First-principles data

HSE06 predicts that Ba5BiPO2 in Cm has a photon energy at which the absorption coefficient reaches 10 μm⁻¹ of 2.301 eV, a power reflection coefficient at 589 nm of 29.43 %, an index of refraction at 589 nm of 3.355, an Im(ñ) at 589 nm of 0.229, an index of refraction at 193 nm of 1.357 and an Im(ñ) at 193 nm of 1.330.
HSE06 gives tetragonal WO3 in P4/ncc (+1.5% uniaxial strain along [001]) a photon energy at which the absorption coefficient reaches 10 μm⁻¹ of 3.022 eV, an index of refraction at 589 nm of 2.655, an Im(ñ) at 589 nm of 0.000, an index of refraction at 193 nm of 1.773 and an Im(ñ) at 193 nm of 1.940. When unstrained WO3 (P21/c) is measured, the refractive index is 2.5 (single crystal, 298 K, mean of principal indices, modified Chaulnes method).
HSE06 predicts that RbCuC2 in P4/mmm has a photon energy at which the absorption coefficient reaches 10 μm⁻¹ of 3.454 eV, a power reflection coefficient at 589 nm of 8.590 %, an index of refraction at 589 nm of 1.829, an Im(ñ) at 589 nm of 0.000, an index of refraction at 193 nm of 1.342 and an Im(ñ) at 193 nm of 0.407.
HSE06 gives PbCu2SiTe4 in I222 a photon energy at which the absorption coefficient reaches 10 μm⁻¹ of 1.941 eV, a power reflection coefficient at 589 nm of 42.48 %, an index of refraction at 589 nm of 4.565, an Im(ñ) at 589 nm of 0.883, an index of refraction at 193 nm of 1.378 and an Im(ñ) at 193 nm of 2.146.
MVS predicts that CaAgSb in Pnma ((001) biaxial strain, ε = +1.5%) has a photon energy at which the absorption coefficient reaches 10 μm⁻¹ of 1.958 eV, a power reflection coefficient at 589 nm of 42.05 %, an index of refraction at 589 nm of 4.522, an Im(ñ) at 589 nm of 0.848, an index of refraction at 193 nm of 1.379 and an Im(ñ) at 193 nm of 1.666.
mBJ gives ordered In0.5Al0.5BN2 in P3m1 a photon energy at which the absorption coefficient reaches 10 μm⁻¹ of 3.975 eV, a power reflection coefficient at 589 nm of 14.92 %, an index of refraction at 589 nm of 2.253, an Im(ñ) at 589 nm of 0.102, an index of refraction at 193 nm of 2.444 and an Im(ñ) at 193 nm of 0.635.
HLE17 predicts that AlSCl in R3m has a photon energy at which the absorption coefficient reaches 10 μm⁻¹ of 5.816 eV, a power reflection coefficient at 589 nm of 9.514 %, an index of refraction at 589 nm of 1.892, an Im(ñ) at 589 nm of 0.000, an index of refraction at 193 nm of 2.780 and an Im(ñ) at 193 nm of 0.334.
PBEsol gives Cu2SiSe3 in Cc ((100) biaxial strain, ε = +1.5%) a photon energy at which the absorption coefficient reaches 10 μm⁻¹ of 1.136 eV, a power reflection coefficient at 589 nm of 34.32 %, an index of refraction at 589 nm of 3.464, an Im(ñ) at 589 nm of 1.081, an index of refraction at 193 nm of 2.061 and an Im(ñ) at 193 nm of 2.045.
HSE06 gives Cs2CdSbH in P21/m a photon energy at which the absorption coefficient reaches 10 μm⁻¹ of 2.219 eV, a power reflection coefficient at 589 nm of 27.68 %, an index of refraction at 589 nm of 3.213, an Im(ñ) at 589 nm of 0.147, an index of refraction at 193 nm of 1.496 and an Im(ñ) at 193 nm of 1.359.
HSE06+D3(BJ) gives TeSe3O8 in Pm (-1% uniaxial strain parallel to [010]) a photon energy at which the absorption coefficient reaches 10 μm⁻¹ of 5.189 eV, a power reflection coefficient at 589 nm of 12.47 %, an index of refraction at 589 nm of 2.092, an Im(ñ) at 589 nm of 0.000, an index of refraction at 193 nm of 2.524 and an Im(ñ) at 193 nm of 1.242.
PBEsol predicts that SnZn7S7Se in P3m1 has a photon energy at which the absorption coefficient reaches 10 μm⁻¹ of 2.299 eV, a power reflection coefficient at 589 nm of 26.80 %, an index of refraction at 589 nm of 3.120, an Im(ñ) at 589 nm of 0.273, an index of refraction at 193 nm of 2.194 and an Im(ñ) at 193 nm of 2.154.
OFR2 gives K2NiF4-type Ba2ZrO4 a photon energy at which the absorption coefficient reaches 10 μm⁻¹ of 4.255 eV, a power reflection coefficient at 589 nm of 14.45 %, an index of refraction at 589 nm of 2.227, an Im(ñ) at 589 nm of 0.000, an index of refraction at 193 nm of 2.184 and an Im(ñ) at 193 nm of 1.125.
HSE06 gives CsCaSbCl6 in P312 (+1% biaxial (0001) strain at constant perpendicular cell length) a photon energy at which the absorption coefficient reaches 10 μm⁻¹ of 4.485 eV, a power reflection coefficient at 589 nm of 7.533 %, an index of refraction at 589 nm of 1.757, an Im(ñ) at 589 nm of 0.000, an index of refraction at 193 nm of 2.359 and an Im(ñ) at 193 nm of 0.614.
PBEsol predicts that Al5InSb2As4 in P3m1 has a photon energy at which the absorption coefficient reaches 10 μm⁻¹ of 2.089 eV, a power reflection coefficient at 589 nm of 39.12 %, an index of refraction at 589 nm of 4.281, an Im(ñ) at 589 nm of 0.489, an index of refraction at 193 nm of 0.915 and an Im(ñ) at 193 nm of 2.394.
PBEsol gives K5H4F in R-3m a photon energy at which the absorption coefficient reaches 10 μm⁻¹ of 3.547 eV, a power reflection coefficient at 589 nm of 7.448 %, an index of refraction at 589 nm of 1.751, an Im(ñ) at 589 nm of 0.000, an index of refraction at 193 nm of 1.201 and an Im(ñ) at 193 nm of 0.605.
HSE06 gives 6H-silicon carbide in P63mc (+1.5% [1-100]/[11-20] shear strain) a photon energy at which the absorption coefficient reaches 10 μm⁻¹ of 5.683 eV, a power reflection coefficient at 589 nm of 18.48 %, an index of refraction at 589 nm of 2.508, an Im(ñ) at 589 nm of 0.000, an index of refraction at 193 nm of 3.634 and an Im(ñ) at 193 nm of 0.490. In experiments on unstrained SiC (6H, P63mc), the refractive index is 2.6 (visible range).